First-principles data

CrNbMo2W2C6 in Cm
functional: SevenNet-l3i5 (machine-learned potential)
Hill-averaged shear modulus GH: 144.5 GPa
E_VRH: 376.4 GPa
ω_max(Γ) of the simulation cell: 708.9 1/cm
energy of mixing ΔE_mix (reference states: WMoCrC3 and WMoNbC3, both in space group Amm2): 26.87 meV per atom
Hill-averaged Poisson ratio: 0.303
polycrystalline longitudinal elastic wave velocity vl: 7.000 km/s

Zn3Cd2S4Se in Imm2, (100) slab, 7.9 Å thick
functional: HSE
⟨dNN⟩: 2.358 Å
extent of the slab's atomic coordinates along the surface normal: 6.508 Å
minimum interatomic distance: 2.292 Å

Hf3C2N in P-3m1, (10-10) surface, 8.4 Å film
functional: vdW-DF3-opt2
work function φ: 4.64 eV

Sc6Ge2PTe3 in C2/m
functional: HISS
electronic DOS in a window of about ±0.4 eV centered on the Fermi energy: 0.203 states/eV per atom

Ti2As in I4/mmm, (001) slab, 14.1 Å thick
functional: r²SCAN
electronic DOS in a window of about ±0.2 eV centered on the Fermi energy: 0.939 states/eV per atom

Ga3N2P in P3m1, (11-20) surface, 5.1 Å film
functional: GGA-PBEsol
conduction band minimum below the vacuum level: 4.42 eV

hcp cobalt, substitutional titanium (TiCo), x_Ti = 4.17%
functional: r²SCAN
remark: doubtful
electronic DOS in a window of about ±0.4 eV centered on the Fermi energy: 0.848 states/eV per atom
spin polarisation near the Fermi level: -67.52 %
total magnetization of the cell: 38.24 μ_B
maximum site-projected spin moment: 1.879 μ_B

Cd2SPo in I-42d, (110) slab, 4.4 Å thick
functional: MS0
calculated Eg (direct): 2.055 eV

Ni2PdPtSi2 in P4mm
functional: GGA-PBEsol
electronic DOS in a window of about ±0.4 eV centered on the Fermi energy: 0.203 states/eV per atom

Bi3In4SbO8 in R-3m
functional: LDA
remark: doubtful: it includes the strain energy of another functional's geometry
energy of mixing ΔE_mix (reference states: InBiO2 and InSbO2, both in space group R-3m): -1.574 meV per atom

AlTaB in Cmcm, (100) slab, 6.6 Å thick
functional: HSE
electronic DOS in a window of about ±0.2 eV centered on the Fermi energy: 0.420 states/eV per atom

Si4CGe3 in P3m1
functional: vdW-DF2
calculated VBM–CBM gap: 0.00 eV

RuTaTi4 in C2/m, (010) slab, 8.9 Å thick
functional: GGA-PBEsol
electronic DOS in a window of about ±0.2 eV centered on the Fermi energy: 1.316 states/eV per atom

Rh12Ce4Si in Im-3m, neutral vacant cerium site (VCe), 34-atom simulation cell, with respect to the elemental phases
functional: N12
remark: doubtful: it includes the strain energy of another functional's geometry
formation enthalpy: 6.03 eV

BaAu3In3 in Pmmn
functional: GGA-PBEsol
cell volume per atom: 23.5 Å³/atom

scheelite-type strontium tungstate, (101) slab, 9.8 Å thick
functional: GGA-PBEsol
calculated Eg (direct): 4.614 eV

Sn3PbSe4 in Cmmm
functional: PET-OMAD-S (machine-learned potential)
incompressibility: 49 GPa

InPd2Y2 in P4/mbm, (100) slab, 11.5 Å thick
functional: r²SCAN
⟨dNN⟩: 2.857 Å
extent of the slab's atomic coordinates along the surface normal: 9.993 Å
minimum interatomic distance: 2.794 Å

Ni3Co4Ru in Pmm2, (110) slab, 8.1 Å thick
functional: GGA-PBEsol
electronic DOS in a window of about ±0.2 eV centered on the Fermi energy: 1.469 states/eV per atom
spin polarisation near the Fermi level: -41.57 %
maximum site-projected spin moment: 1.833 μ_B

CuYS2 in Pnma, (100) slab, 13.3 Å thick
functional: HSE
⟨dNN⟩: 2.389 Å
extent of the slab's atomic coordinates along the surface normal: 12.31 Å
minimum interatomic distance: 2.284 Å

Ru2Y3Ge4 in C2/m, (010) slab, 8.6 Å thick
functional: N12
electronic DOS in a window of about ±0.2 eV centered on the Fermi energy: 0.696 states/eV per atom

cubic magnesium germanide, substitutional phosphorus impurity at the magnesium site (PMg), 1 of 16 replaced
functional: HSE
remark: doubtful
total magnetization of the cell: 0.250 μ_B
maximum site-projected spin moment: 0.004 μ_B

Be2SnPbPAs3 in P1
functional: HSE
density: 5.682 g/cm³
⟨dNN⟩: 2.313 Å
unit-cell parameter a: 5.582 Å
length of lattice vector b: 5.584 Å
lattice constant c: 6.861 Å
mean Sn–neighbor distance (4 nearest neighbors): 2.591 Å

pentamagnesium digallide in C2/c, (001) slab, 9.1 Å thick
functional: MACE-MPA-0 (machine-learned potential)
surface energy per unit area: 0.67 J m-2